{"formula": "niobium solute at the Σ5 (310)[001] coincidence-site-lattice symmetric tilt boundary in bcc molybdenum", "case": "most energetically favourable site, 1 impurity atom per 0.78 nm²", "xc": "r2SCAN", "shortest Nb-Mo distance from the solute [Å]": 2.66, "Bader charge of the Nb solute [e]": 0.67, "Voronoi volume of the Nb solute [Å³]": 17.8}